Computed values

Crystal, Space group, Method, Remark, Total magnetic moment per atom [μ_B/atom]
FeCoPt2, I-4m2, r²SCAN+rVV10, -, 1.46
Lu2BiO2F5, Imm2, HSE06, -, 0.00
ScHfBr4F2, Cmmm, r²SCAN+rVV10, -, 0.00
NiCO3, R-3c, r²SCAN+rVV10, -, 0.00
Cs₂KAuF₆, "P4/mmm, tetragonal", r²SCAN+rVV10, -, 0.00
Mn₃CrO₆, "C2/m, monoclinic", r²SCAN+U, the magnetic order is undecided, 0.55
BaBiTeS₂, "Pm, monoclinic", r²SCAN+rVV10, -, 0.00
Na₂NiFeO₄, "P1̄, triclinic", r²SCAN, the magnetic order is undecided, 0.12
LiScS₂, "Pmmn, orthorhombic", r²SCANh, -, 0.00
TiPdP₈, "P3̄1c, trigonal", r²SCAN, -, 0.00
Li₂PtSe₂, "Immm, orthorhombic", r²SCAN+rVV10, -, 0.00
potassium magnesium phosphate, "I4̄, tetragonal", HSE06, -, 0.00